DFT results

crystal, symmetry, system, functional, ¹⁴N HFC principal value Aii (lowest in magnitude) [MHz], intermediate-magnitude principal value of the ¹⁴N hyperfine tensor [MHz], principal ¹⁴N hyperfine coupling constant of largest magnitude [MHz], core-polarization contribution to the ¹⁴N isotropic hyperfine coupling constant [MHz]
wurtzite AlN, P63mc, "Ir on Al's site, charge -2, spin 1, about C3v symmetry, nucleus: N with 3 Al at 1.82 to 1.83 Å and 1 Ir at 2.25 Å, 2.25 Å from the atom with the most spin, mean of 3 alike", HSE, 5.85, 6.46, 11.6, -1.74
MgO, Fm-3m, "N on O's site next to Na on Mg's site, charge +3, spin 1/2, about C1 symmetry, nucleus: N with 2 O at 1.36 to 1.37 Å, 3 Mg at 1.96 to 2.35 Å and 1 Na at 2.31 Å, part of the defect and with the most spin", HSE, 0.65, 2.21, 110, -35.7
wurtzite GaN, P63mc, "B on Ga's site next to interstitial Ga, charge 0, spin 1/2, about Cs symmetry, nucleus: N with 4 Ga at 1.92 to 1.96 Å, 3.92 Å from the atom with the most spin, mean of 2 alike", HSE, 8.72, 8.74, 14.0, -1.53
beta-trisilicon tetranitride, No. 176, "Pd atom occupying a Si lattice site, charge -3, spin 1/2, about C1 symmetry, nucleus: N with 2 Si at 1.65 Å and 1 Pd at 2.13 Å, 2.13 Å from the atom with the most spin", HSE, 42.6, 42.9, 63.9, -6.28
Si2N2O, Cmc21, "Sc on Si's site, charge +1, spin 1, about C1 symmetry, nucleus: N with 2 Si at 1.73 Å and 1 Sc at 2.08 Å, 3.0 Å from the atom with the most spin", HSE, -6.50, -6.89, 45.9, -17.2